| crystal | functional | remark | thermochemical threshold at 0 K [eV] |
|---|---|---|---|
| gas-phase dissociative ionization e⁻ + PH2(SiMe3) → PH(SiMe3) + H⁺ + 2 e⁻ | r2SCAN-D4//ωB97X-D3(BJ) | not checked against measurements | 16.95 |